Calculated properties

## HfOsGe (P-62m, hexagonal)
r2SCAN results
magnetic moment: 0.00 μB per atom

## ordered W0.4Mo0.6 (I4/mmm, tetragonal)
r2SCAN results
magnetic moment: 0.00 μB per atom

## HgSnS (P2_1/m, monoclinic)
r2SCAN+rVV10 results
formation energy: -0.26 eV per atom

## Ni9Pt2Sb (P4/mmm, tetragonal)
r2SCAN results
remark: the magnetic order is undecided
magnetic moment: 0.48 μB per atom

## Pb2MnTeO6 (Fm-3m, cubic)
r2SCAN+U results
density: 8.66 g/cm³
expt.: density 8.643 g/cm³ (cubic, single crystal, X-ray density)

## NiZr12Sn3O32 (P1)
PBE0 results
density: 6.05 g/cm³
energy above competing phases: 80 meV/atom

## Ca7MgZr8(BO3)16 (R-3, rhombohedral), spin-unpolarized
PBE0 results
formation energy: -3.04 eV per atom

## cadmium pyroantimonate (Fd-3m, cubic), (110)-oriented surface
r2SCAN results
remark: may be polar
surface energy: 1.75 J/m²

## TiVGaN (P6_3mc, hexagonal)
r2SCAN results
formation energy: -1.10 eV per atom

## Ce2NiN3 (Immm, orthorhombic), (103)-oriented surface, slab: large
RPBE results
adsorption energy of H by RPBE: -0.77 eV
adsorption energy of S by RPBE: 0.44 eV
adsorption energy of H less that of S by RPBE: -1.21 eV

## C15 CaNi2 (Fd-3m), neutral Ni vacancy, Ni-rich
r2SCAN results
formation energy: 1.34 eV

## TaOs3 (Pm-3m, cubic), (111)-oriented surface
r2SCAN results
surface energy: 2.71 J/m²

## Al2GeS (I-42d, tetragonal), (110)-oriented surface
the study of adsorption in HSE06 (starting from r2SCAN's structures) results
adsorption energy of H by HSE06: -0.11 eV

## anti-Ruddlesden–Popper Ca4Bi2O, vacant bismuth site
the study of a defect in DD-RSH-CAM (with r2SCAN+rVV10's lattice and size correction) results
distance of the anion vacancy's deepest level from a band edge, by DD-RSH-CAM: 0.43 eV

## Mn4Fe3Al (Immm), (001) surface
r2SCAN results
adsorption energy of F by r2SCAN: -1.591 eV

## orthorhombic dibarium silicate (Pnma, orthorhombic)
r2SCAN+rVV10 results
elongation of the equilibrium shape: 1.02
flatness of the equilibrium shape: 1.12
share of the equilibrium shape on its main form of face: 21 %
mean surface energy of the equilibrium shape: 0.97 J/m²
formation energy of a 5 nm particle: -3.210 eV per atom
sphericity of the equilibrium shape: 0.944

## Zn2Sn2As3N (C2, monoclinic)
HSE06 results
calculated band gap: 0.28 eV

## CuAl2-type iron digermanide, (312)-oriented surface
r2SCAN results
surface energy: 1.23 J/m²

## V2GeN (P6_3/mmc, hexagonal), neutral vacant germanium site
r2SCAN results
change of the net moment by a vacancy: 0.97 μB

## Nd2Cd7 (P-3m1, trigonal)
r2SCAN results
formation energy: -0.28 eV per atom

## BaCu4O4 (P4/nbm, tetragonal)
r2SCAN results
calculated band gap: 0.00 eV

## Ag2CdGeS4 (Pna2_1, orthorhombic), indium incorporated on the germanium sublattice
r2SCAN, against HSE06's band edges results
defect's donor level, below the conduction-band bottom: 1.78 eV
defect's acceptor level, above the valence-band top: 0.22 eV
defect's deepest level, from the nearer band edge: 0.22 eV

## Y6C2N (C2/m, monoclinic)
r2SCAN+D4 results
formation energy: -0.71 eV per atom

## GeV3O9 (P-1)
r2SCAN+U results
density: 3.48 g/cm³
energy above competing phases: 55 meV/atom